Relaxed structures from a DFT study of 4H-SiC (P63mc) with Cd on 2.78% of the Si sites (1.3×10²¹ cm⁻³); periodic array of neutral dopants, site beside 4 C (hexagonal), at the undoped r2SCAN lattice

They can include metastable forms, forms that only their symmetry keeps from distorting, and reference structures, such as a clean host or a free molecule. Many lattices were held, and may come from another functional.

A doped cell (36 C, 1 Cd and 35 Si atoms, net moment 0.2 μB), relaxed in r2SCAN on the undoped crystal's lattice:
72
Lattice="9.2335 0 0 -4.6167 7.9964 0 0 0 10.0772" pbc="T T T"
Si -1.539 2.665 0.001
Si -3.078 5.331 0.001
Si 0.001 5.331 0.001
C 0.215 0.124 1.785
C 5.941 0.124 1.785
C 3.078 5.083 1.785
C 3.078 0.004 1.882
C -1.539 2.667 1.89
C 1.543 2.663 1.882
C 4.613 2.663 1.882
C -3.077 5.33 1.89
C -0.001 5.33 1.89
Si 0.004 1.791 2.528
Si 3.078 1.777 2.522
Si 6.151 1.791 2.528
Si -1.539 4.442 2.525
Si 1.529 4.432 2.528
Si 4.627 4.432 2.528
Si -3.064 7.104 2.528
Si -0.014 7.104 2.528
Cd 3.078 7.108 2.539
C -0.001 1.773 4.417
C 3.078 1.777 4.411
C 6.156 1.773 4.417
C -1.539 4.442 4.416
C 1.542 4.445 4.417
C 4.613 4.445 4.417
C -3.082 7.109 4.417
C 0.004 7.109 4.417
C 3.078 7.108 4.669
Si 1.538 2.666 5.033
Si 4.618 2.666 5.033
Si 7.695 2.663 5.039
Si 0.002 5.332 5.039
Si 6.154 5.332 5.039
Si -1.539 7.995 5.033
Si 0 0 5.081
Si 6.156 0 5.081
Si 3.078 5.331 5.081
C -1.539 2.666 6.927
C 1.537 2.667 6.914
C 4.619 2.667 6.914
C -3.078 5.331 6.927
C 0 5.331 6.927
C -1.539 7.994 6.914
C 0.019 0.011 6.964
C 6.137 0.011 6.964
C 3.078 5.309 6.964
Si 1.554 0.897 7.551
Si 4.602 0.897 7.551
Si 7.695 0.891 7.563
Si 3.078 3.537 7.551
Si 0.001 3.553 7.554
Si 6.154 3.553 7.554
Si -1.539 6.221 7.554
Si 1.537 6.218 7.563
Si 4.619 6.218 7.563
C 1.563 0.902 9.423
C 4.593 0.902 9.423
C 3.078 3.526 9.423
C 7.695 0.892 9.455
C 0.001 3.553 9.452
C 6.155 3.553 9.452
C -1.539 6.221 9.452
C 1.536 6.218 9.455
C 4.62 6.218 9.455
Si 0.022 0.013 10.041
Si 6.134 0.013 10.041
Si 3.078 5.306 10.041
Si 3.078 0.005 10.07
Si 1.543 2.663 10.07
Si 4.613 2.663 10.07

A doped cell (36 C, 1 Cd and 35 Si atoms, net moment 2 μB), relaxed in r2SCAN on the undoped crystal's lattice:
72
Lattice="9.2335 0 0 -4.6167 7.9964 0 0 0 10.0772" pbc="T T T"
Cd 0 0 0.023
Si -1.545 2.683 0.003
Si 1.545 2.683 0.003
Si -3.066 5.317 0.003
Si 3.066 5.317 0.003
Si -1.521 7.993 0.003
Si 1.521 7.993 0.003
C -1.537 2.665 1.891
C 1.537 2.665 1.891
C 4.617 2.665 1.887
C -3.077 5.333 1.891
C 0 5.331 1.88
C 3.077 5.333 1.891
C -1.54 7.995 1.891
C 1.54 7.995 1.891
C 0 0 2.176
Si 3.078 1.777 2.519
Si 6.155 1.777 2.519
Si -1.537 4.443 2.516
Si 1.537 4.443 2.516
Si 4.617 4.442 2.519
Si 0 7.106 2.516
Si 0 1.799 2.56
Si -3.059 7.097 2.56
Si 3.059 7.097 2.56
C 3.078 1.777 4.413
C 6.156 1.777 4.413
C -1.536 4.444 4.403
C 1.536 4.444 4.403
C 4.617 4.443 4.413
C 0 7.104 4.403
C 0 1.795 4.45
C -3.063 7.099 4.45
C 3.063 7.099 4.45
Si 0 0 5.046
Si -1.543 2.677 5.038
Si 1.543 2.677 5.038
Si 4.617 2.665 5.039
Si -3.07 5.322 5.038
Si 0 5.331 5.033
Si 3.07 5.322 5.038
Si -1.527 7.994 5.038
Si 1.527 7.994 5.038
C -1.541 2.679 6.911
C 1.541 2.679 6.911
C 4.617 2.665 6.93
C -3.067 5.322 6.911
C 0 5.331 6.921
C 3.067 5.322 6.911
C -1.526 7.992 6.911
C 1.526 7.992 6.911
C 0 0 6.953
Si 1.569 0.906 7.532
Si 7.665 0.906 7.532
Si 0 3.553 7.549
Si -1.539 6.22 7.549
Si 1.539 6.22 7.549
Si 4.617 6.185 7.532
Si 4.617 0.887 7.559
Si 3.077 3.555 7.559
Si 6.157 3.555 7.559
C 1.757 1.014 9.365
C 7.477 1.014 9.365
C 0 3.553 9.446
C 4.617 5.968 9.365
C -1.539 6.22 9.446
C 1.539 6.22 9.446
C 4.617 0.887 9.454
C 3.077 3.555 9.454
C 6.157 3.555 9.454
Si 4.617 2.665 10.076
Si 0 5.331 10.069

A doped cell (36 C, 1 Cd and 35 Si atoms, net moment 1.9 μB), relaxed in r2SCAN on the undoped crystal's lattice:
72
Lattice="9.2335 0 0 -4.6167 7.9964 0 0 0 10.0772" pbc="T T T"
Si -1.539 2.665 0.002
Si -3.078 5.331 0.002
Si 0 5.331 0.002
C 0.214 0.123 1.798
C 5.942 0.123 1.798
C 3.078 5.084 1.798
C 3.078 0.002 1.883
C -1.539 2.666 1.891
C 1.541 2.665 1.883
C 4.615 2.665 1.883
C -3.077 5.331 1.891
C 0 5.331 1.891
Si 0.01 1.792 2.521
Si 3.078 1.777 2.517
Si 6.146 1.792 2.521
Si -1.539 4.442 2.522
Si 1.531 4.426 2.521
Si 4.625 4.426 2.521
Si -3.06 7.109 2.521
Si -0.018 7.109 2.521
Cd 3.078 7.108 2.526
C 0 1.775 4.415
C 3.078 1.777 4.41
C 6.156 1.775 4.415
C -1.539 4.442 4.416
C 1.541 4.443 4.415
C 4.615 4.443 4.415
C -3.079 7.109 4.415
C 0.002 7.109 4.415
C 3.078 7.108 4.685
Si 3.078 0 5.032
Si -1.539 2.664 5.038
Si 1.539 2.666 5.032
Si 4.617 2.666 5.032
Si -3.079 5.332 5.038
Si 0.001 5.332 5.038
Si 0.016 0.009 5.074
Si 6.14 0.009 5.074
Si 3.078 5.313 5.074
C -1.539 2.665 6.926
C 1.537 2.667 6.914
C 4.619 2.667 6.914
C -3.078 5.331 6.926
C 0 5.331 6.926
C -1.539 7.994 6.914
C 0.015 0.009 6.96
C 6.14 0.009 6.96
C 3.078 5.313 6.96
Si 1.554 0.897 7.552
Si 4.601 0.897 7.552
Si 7.695 0.892 7.565
Si 3.078 3.536 7.552
Si 0.001 3.553 7.556
Si 6.155 3.553 7.556
Si -1.539 6.22 7.556
Si 1.536 6.218 7.565
Si 4.62 6.218 7.565
C 1.56 0.901 9.425
C 4.596 0.901 9.425
C 3.078 3.529 9.425
C 7.695 0.891 9.456
C 0.001 3.553 9.452
C 6.155 3.553 9.452
C -1.539 6.22 9.452
C 1.537 6.218 9.456
C 4.619 6.218 9.456
Si 0.022 0.013 10.047
Si 6.134 0.013 10.047
Si 3.078 5.306 10.047
Si 3.078 0.003 10.072
Si 1.542 2.664 10.072
Si 4.614 2.664 10.072
